According to r2SCAN, ScCuAu₄ (P4/mmm, no. 123) has an ε2 at 3 eV excluding the intraband (Drude) term of 11 and an ε2 at 5 eV excluding the intraband (Drude) term of 7.0. According to r2SCAN, Sr2PdPt2 (C2/c) has an ε2 at 0.5 eV excluding the intraband (Drude) term of 33, an ε2 at 0.75 eV excluding the intraband (Drude) term of 27, an ε2 at 1 eV excluding the intraband (Drude) term of 21, an ε2 at 1.25 eV excluding the intraband (Drude) term of 18, an ε2 at 1.5 eV excluding the intraband (Drude) term of 17 and an ε2 at 2 eV excluding the intraband (Drude) term of 15. According to r2SCAN, LaOsRhB₂ (F222, no. 22) has an ε2 at 3 eV excluding the intraband (Drude) term of 14 and an ε2 at 5 eV excluding the intraband (Drude) term of 8.0. At the r2SCAN level, MgZnGa3 (P21/m) shows an ε2 at 0.5 eV excluding the intraband (Drude) term of 118, an ε2 at 0.75 eV excluding the intraband (Drude) term of 105, an ε2 at 1 eV excluding the intraband (Drude) term of 95, an ε2 at 1.25 eV excluding the intraband (Drude) term of 77, an ε2 at 1.5 eV excluding the intraband (Drude) term of 55 and an ε2 at 2 eV excluding the intraband (Drude) term of 28. At the r2SCAN+rVV10 level, Ba3PdP4 (Immm) shows an ε2 at 3 eV excluding the intraband (Drude) term of 8.6 and an ε2 at 5 eV excluding the intraband (Drude) term of 6.9. According to r2SCAN, SrCaAu₂ (Amm2, no. 38) has an ε2 at 3 eV excluding the intraband (Drude) term of 7.3 and an ε2 at 5 eV excluding the intraband (Drude) term of 4.9. According to r2SCAN, CaMg5In2 (Immm) has an ε2 at 0.5 eV excluding the intraband (Drude) term of 41, an ε2 at 0.75 eV excluding the intraband (Drude) term of 31, an ε2 at 1 eV excluding the intraband (Drude) term of 41, an ε2 at 1.25 eV excluding the intraband (Drude) term of 47, an ε2 at 1.5 eV excluding the intraband (Drude) term of 49 and an ε2 at 2 eV excluding the intraband (Drude) term of 31. According to r2SCAN, Y₄SiSe₃ (Cmmm, no. 65) has an ε2 at 3 eV excluding the intraband (Drude) term of 6.1 and an ε2 at 5 eV excluding the intraband (Drude) term of 6.5.